According to PET-MAD-S 1.6 (machine-learned potential), orthorhombic TaVCSn (space group Pmm2) (remark: without LO-TO splitting) has a maximum zone-center phonon frequency (no LO-TO splitting) of 699 cm⁻¹.

At the PET-MAD-S 1.6 (machine-learned potential) level, orthorhombic Ba4AlSn3 (space group Pmm2) (remark: without LO-TO splitting) shows a maximum zone-center phonon frequency (no LO-TO splitting) of 198 cm⁻¹.

At the MACE-MPA-0 (machine-learned potential) level, trigonal V5Mn5Si6 (space group P31m) (remark: not the ground state; without LO-TO splitting) shows a maximum zone-center phonon frequency (no LO-TO splitting) of 407 cm⁻¹.

According to MACE-MPA-0 (machine-learned potential), Ca2TiSnO6 (space group I4/m) (remark: without LO-TO splitting) has a maximum zone-center phonon frequency (no LO-TO splitting) of 770 cm⁻¹.

According to SevenNet-0 (machine-learned potential), tetragonal ScInN2 (space group P4/mmm) (under uniaxial strain of +3% in the [001] direction) (remark: without LO-TO splitting) has a maximum zone-center phonon frequency (no LO-TO splitting) of 431 cm⁻¹.

According to MACE-MPA-0 (machine-learned potential), orthorhombic HfGeO4 (space group Cmmm) (remark: without LO-TO splitting) has a maximum zone-center phonon frequency (no LO-TO splitting) of 763 cm⁻¹.

According to MACE-MPA-0+D3(BJ) (machine-learned potential), trigonal Hf3Zr2Se10 (space group P-3m1) ((0001) biaxial strain, ε∥ = +1%, ε⊥ = 0) (remark: without LO-TO splitting) has a maximum zone-center phonon frequency (no LO-TO splitting) of 226 cm⁻¹.

According to DFT-PBEsol, a sheet of WMoS2Te2 (remark: without LO-TO splitting) has a maximum zone-center phonon frequency (no LO-TO splitting) of 408 cm⁻¹.

According to PET-OMAD-S (machine-learned potential), orthorhombic InSbAlAs3 (space group Imm2) (remark: without LO-TO splitting) has a maximum zone-center phonon frequency (no LO-TO splitting) of 318 cm⁻¹.

According to DFT-PBEsol, B2 TiNi (remark: without LO-TO splitting) has a maximum zone-center phonon frequency (no LO-TO splitting) of 212 cm⁻¹.

According to GFN1-xTB (tight binding), In2PAs (space group P-4m2) (remark: without LO-TO splitting) has a maximum zone-center phonon frequency (no LO-TO splitting) of 326 cm⁻¹.

At the DFT-PBEsol level, Ge3SSe2 (space group Immm) (remark: without LO-TO splitting) shows a maximum zone-center phonon frequency (no LO-TO splitting) of 188 cm⁻¹.

According to DFT-PBEsol, cubic PbTiO3 (space group Pm-3m) (started as Pmmm) (remark: without LO-TO splitting) has a maximum zone-center phonon frequency (no LO-TO splitting) of 486 cm⁻¹. Experiment gives PbTiO3 (tetragonal, P4mm) a highest zone-centre phonon of 794 cm⁻¹ (single crystal, A1(LO3) mode, Raman).

At the PET-OMat-S (machine-learned potential) level, tetragonal Fe2CoNi (space group P4/mmm) (remark: without LO-TO splitting) shows a maximum zone-center phonon frequency (no LO-TO splitting) of 253 cm⁻¹.

At the MACE-MPA-0 (machine-learned potential) level, rhombohedral SrAl2SnO6 (space group R32) (remark: without LO-TO splitting) shows a maximum zone-center phonon frequency (no LO-TO splitting) of 753 cm⁻¹.

At the DFT-PBEsol level, hcp Ag (space group P6_3/mmc) (remark: without LO-TO splitting) shows a maximum zone-center phonon frequency (no LO-TO splitting) of 173 cm⁻¹.

According to DFT-PBE, rutile ZnF2 (remark: without LO-TO splitting) has a maximum zone-center phonon frequency (no LO-TO splitting) of 484 cm⁻¹. When it is measured, the highest zone-centre phonon is 522 cm⁻¹ (rutile, single crystal, B2g mode).

At the DFT-r2SCAN level, cubic NaLi2Sb (space group Fm-3m) (remark: without LO-TO splitting) shows a maximum zone-center phonon frequency (no LO-TO splitting) of 301 cm⁻¹.

According to PET-MAD-S 1.6 (machine-learned potential), Ga4PAs2Sb (space group Pm) (remark: without LO-TO splitting) has a maximum zone-center phonon frequency (no LO-TO splitting) of 336 cm⁻¹.

At the DFT-PBEsol level, rock-salt HfN (space group Fm-3m) (remark: without LO-TO splitting) shows a maximum zone-center phonon frequency (no LO-TO splitting) of 511 cm⁻¹.

According to REBO (force field), a two-dimensional (2D) nanosheet of MoS2 (uniaxial strain εxx = +0.75%, x ∥ shortest lattice vector) (remark: without LO-TO splitting) has a maximum zone-center phonon frequency (no LO-TO splitting) of 502 cm⁻¹.

According to DFT-r2SCAN, α-quartz BeF2 (space group P3121) (remark: without LO-TO splitting) has a maximum zone-center phonon frequency (no LO-TO splitting) of 861 cm⁻¹.

At the PET-OMAD-S+D3(BJ) (machine-learned potential) level, orthorhombic Ga2AlAs3 (space group Imm2) ((001) biaxial strain, ε∥ = +2%, ε⊥ = 0) (remark: without LO-TO splitting) shows a maximum zone-center phonon frequency (no LO-TO splitting) of 342 cm⁻¹.

At the DFT-r2SCAN level, tetragonal SnSi3Ge4 (space group P-4m2) (ε = +1.6% along [001], all other strain components zero) (remark: without LO-TO splitting) shows a maximum zone-center phonon frequency (no LO-TO splitting) of 393 cm⁻¹.

At the PET-OMat-S (machine-learned potential) level, CoGe (space group Pm-3m) (remark: without LO-TO splitting) shows a maximum zone-center phonon frequency (no LO-TO splitting) of 169 cm⁻¹.

According to MACE-MPA-0 (machine-learned potential), Rh2CoPtAl4 (space group P4/mmm) (remark: without LO-TO splitting) has a maximum zone-center phonon frequency (no LO-TO splitting) of 351 cm⁻¹.

At the PBEsol+D3(BJ) level, PbSnO2 (space group P4mm) (remark: without LO-TO splitting) shows a maximum zone-center phonon frequency (no LO-TO splitting) of 446 cm⁻¹.

According to DFT-PBEsol, orthorhombic Mg2SnTiO6 (space group Pmm2) (remark: without LO-TO splitting) has a maximum zone-center phonon frequency (no LO-TO splitting) of 816 cm⁻¹.

According to PET-OMAD-S (machine-learned potential), rhombohedral GeCSi4N8 (space group R3m) (remark: without LO-TO splitting) has a maximum zone-center phonon frequency (no LO-TO splitting) of 993 cm⁻¹.

At the DFT-PBEsol level, layered perovskite Sr2MoO4 (remark: without LO-TO splitting) shows a maximum zone-center phonon frequency (no LO-TO splitting) of 700 cm⁻¹.

At the DFT-PBE level, trigonal SrMg2N2 (space group P-3m1) ((0001) in-plane biaxial strain of -3.6%) (remark: without LO-TO splitting) shows a maximum zone-center phonon frequency (no LO-TO splitting) of 494 cm⁻¹.

At the PET-OMat-S (machine-learned potential) level, trigonal RhCo2Ag (space group P3m1) (remark: without LO-TO splitting) shows a maximum zone-center phonon frequency (no LO-TO splitting) of 284 cm⁻¹.